First-principles data

Q: What does r2SCAN give for a Zn atom (bonded to 4 O; 3.52 Å from the defect) at interstitial H (charge -1; as a hydroxyl; nearest metals Zn at 2.0 Å, Zn at 2.3 Å, Zn at 2.5 Å, Zn at 2.5 Å and Zn at 2.8 Å) in amorphous In-Zn-O with In:Zn = 1:5 (remark: such values missed their lab check; a learned potential made the glass; it may ionize in a larger cell; metals trap two of the electrons, and in HSE06 such forms are almost never as stable as charge +1; the sign means little, as η is near 1)?
A: The ⁶⁷Zn NQCC (C_Q) is 18.6 MHz and the η (EFG) is 0.94.

Task: estimate the LAK on r2SCAN geometries result for an O atom (bonded to 3 Ga and 1 Zn; 2.50 Å from the defect) at an O vacancy holding one H (charge -1; as H on metal; the missing O was bonded to 2 Ga; nearest metals Ga at 1.9 Å, Ga at 2.3 Å, Zn at 2.6 Å, Ga at 2.9 Å and Zn at 3.0 Å) in amorphous In-Ga-Zn oxide (In:Ga:Zn = 1:4:1) (remark: such values missed their lab check; a learned potential made the glass; metals trap two of the electrons, and in HSE06 such forms are almost never as stable as charge +1).
Answer: ¹⁷O quadrupole coupling constant (C_Q) 1.94 MHz

Task: estimate the r2SCAN+rVV10 result for B1-phase AlN with In occupying 8.33% and Gd occupying 8.33% of cation sites (σ = 0, single SQS configuration, Al₄₀In₄Gd₄N₄₈).
Answer: effective coordination number (ECN) of N 5.5 and average first-shell bond length of N 2.072 angstrom

Q: What does harmonic transition-state theory on r2SCAN+rVV10//rev-vdW-DF2 give for CH₃CH₂I* dissociation to CH₃CHI* + H* on N(CH₃)₂/Mo(110) with 4.5 N(CH₃)₂ species/nm² (periodic surface cell of 1.12 square nanometres) (remark: the same calculation in rev-vdW-DF2 missed its lab check on clean surfaces' barriers; the layer rearranges into a higher form than its reference, and a lower one may exist; may be too fast, as any rise to the separated fragments isn't counted; a reactant or product has no intact minimum; further bonds break past the saddle)?
A: The common logarithm of the reaction probability per surface collision from the gas phase at 300 °C, layer blocking not included is -13.8.

Q: What does RPBE give for Al substituting for Si at the Σ9 (221)[1-10] symmetric tilt grain boundary in fluorite CoSi2 (0.79 solute atoms per nm²) (remark: not checked against measurements)?
A: The segregation energy relative to the equivalent site in bulk CoSi₂ (negative if bound), most stable site is -0.33 eV.

Task: estimate the r2SCAN+rVV10 result for a (111) rs-SrO/rs-BaO SL (fully relaxed R3̄m cell, repeat of 3 + 1 cation layers) (remark: not checked against measurements).
Answer: O weight at the valence band maximum (VBM) 0.92, Sr weight at the valence band maximum (VBM) 0.05, normalised weight w_Sr at the conduction band edge 0.54, normalised weight w_Ba at the conduction band edge 0.38 and normalised weight w_O at the conduction band edge 0.08

Task: estimate the RPBE//r2SCAN+rVV10 result for the etch step *Y + *OH + HF(g) + HF(g) → *Y-F + HF(g) + H2O(g) (HF turning OH into H2O, with a second HF as the proton's relay) on hydroxylated bixbyite Y2O3(111), with 3.1 bridging OH per nm² (1.94 nm² cell) (remark: not checked against measurements; a barrierless path may exist; a higher saddle may lie on the way; the product is barely a minimum; the saddle covers only a later part of the step; the saddle covers only part of the step; the saddle may be that of another motion).
Answer: backward barrier from the adsorbed product state 0.03 eV

Q: What does r2SCAN molecular dynamics give for the Al recoil in AlSb in F4̄3m (7.57 eV PKA bonded to 4 Sb, 144-atom supercell, 0 K, recoil along [0.34 0.92 -1], 49° from the direction to a bonded neighbor, impact parameter 1.1 Å relative to the Al atom 4.2 Å ahead, single trajectory)?
A: The displacement of the primary knock-on atom from its lattice site at 4.38 fs is 0.32 angstrom, the displacement of the primary knock-on atom from its lattice site at 5.94 fs is 0.43 angstrom, the displacement of the primary knock-on atom from its lattice site at 7.54 fs is 0.54 angstrom, the displacement of the primary knock-on atom from its lattice site at 10.84 fs is 0.76 angstrom, the displacement of the primary knock-on atom from its lattice site at 16.18 fs is 1.09 angstrom and the displacement of the primary knock-on atom from its lattice site at 23.86 fs is 1.52 angstrom.

Task: estimate the PBEsol result for antipolar orthorhombic (Pbca) HfO2 with N on 3.12% of the anion sites and compensating vacancies on 1.56% of the O sites (clamped to the polar phase's (001) plane at 0% biaxial strain, in its own lowest orientation, Hf32O61N2 cell) (remark: not checked against measurements).
Answer: smallest of the three pseudocubic lattice parameters 5.020 angstrom, second-longest pseudocubic lattice parameter 5.054 angstrom and length of the longest pseudocubic cell edge 5.224 angstrom

Q: What does RPBE//rev-vdW-DF2 give for the reaction BH3* → BH2* + H* on Rh(211) precovered with 5.6 Cl per nm² (1.07 nm² cell) (remark: not checked against measurements)?
A: The reaction energy relative to isolated adsorbed species, without coadsorbate interactions is -0.50 eV.

Task: estimate the r2SCAN molecular dynamics result for the recoil ejection of Cl from the surface of rearranged form of bare β-Ga2O3(010), then modified (O replaced by 2 Cl: 2.9 per nm²) (outermost Cl atom with 1 Cl-Ga bond to the surface, 5.041 eV recoil along the outward surface normal, 1.37 nm² cell, 0 K, single trajectory).
Answer: net upward shift of the chlorine atom 10.12 fs into the trajectory 0.51 angstrom, net upward shift of the chlorine atom 22.29 fs into the trajectory 1.04 angstrom, net upward shift of the chlorine atom 37.25 fs into the trajectory 1.55 angstrom, net upward shift of the chlorine atom 55.08 fs into the trajectory 2.01 angstrom, net upward shift of the chlorine atom 82.08 fs into the trajectory 2.51 angstrom and net upward shift of the chlorine atom 118.08 fs into the trajectory 3.02 angstrom

Task: estimate the r2SCAN-D4/SMD//B3LYP-D4 with 12 explicit outer waters result for the aqueous equilibrium [Ba(NH3)(H2O)8]²⁺ ⇌ [Ba(NH3)(OH)(H2O)5]⁺ + 2 H2O + H⁺ (remark: the same calculation in ωB97M-V/SMD missed its lab check; the method's mean absolute error on like measurements is 2.6 log units).
Answer: acid ionization constant (pK_a) at 25 °C 12.4